DFT results

When CH3I adsorbed on the Co/Si termination of CoSi2(110) is calculated with rev-vdW-DF2, the shortest bond from adsorbate I to surface Co is 2.61 Å, the C-H bond length within the adsorbate is 1.09 Å and the C-I bond length within the adsorbate is 2.17 Å.